Computed values

| formula | space group | case | theory | remark | conduction-band effective mass [mₑ] |
|---|---|---|---|---|---|
| Si<sub>5</sub>GeN<sub>8</sub> | Cc | +6.75% shear strain between [001] and [010] | DFT-r2SCAN | - | 0.49 |
| LaScHf<sub>2</sub>O<sub>7</sub> | C2 | - | optB88-vdW | - | 0.53 |
| MgZnSSe | Pmm2 | +2% uniaxial strain along [001], other dimensions held | PBEsol+SOC | - | 0.16 |
| Ca<sub>2</sub>ZrTiO<sub>6</sub> | R3m | - | DFT-PBE | - | 1.13 |
| Ga<sub>2</sub>AlAs<sub>3</sub> | P3m1 | +1.2% biaxial strain in the (0001) plane | PW91 | - | 0.05 |
| Ba<sub>2</sub>GaTaO<sub>6</sub> | P4/mmm | - | DFT-r2SCAN | doubtful | 0.46 |
| Pb<sub>2</sub>SnTiO<sub>6</sub> | Fm-3m | - | DFT-r2SCAN | - | 0.30 |
| Ba<sub>2</sub>AlTaO<sub>6</sub> | P4/mmm | - | DFT-PBE | doubtful | 0.43 |
| LiScCoH<sub>5</sub> | P4/nmm | - | TPSS | doubtful: the gap is so narrow that the bands may be inverted | 0.47 |
| Mg<sub>2</sub>ZnO<sub>3</sub> | I4/mmm | +0.8% biaxial strain in the (001) plane | DFT-PBEsol | - | 0.28 |
| Al<sub>2</sub>BP<sub>3</sub> | P3m1 | on the lattice of Ga2BP3 | DFT-PBEsol | - | 0.34 |
| B<sub>5</sub>AlN<sub>6</sub> | R3 | - | DFT-PBEsol | - | 0.45 |
| Cs<sub>2</sub>Tl<sub>2</sub>Br<sub>3</sub>Cl<sub>3</sub> | Fmm2 | +1.6% uniaxial strain along [010], other dimensions held | r2SCAN+D4 | - | 0.29 |
| Li<sub>5</sub>Cl<sub>4</sub>Br | I4/mmm | - | LDA (VWN) | - | 0.44 |
| In2Ga3Sc3N8 | Pm | - | DFT-PBEsol | - | 0.22 |
| anatase HfO<sub>2</sub> | - | -1% biaxial strain in the (001) plane | vdW-DF | - | 0.65 |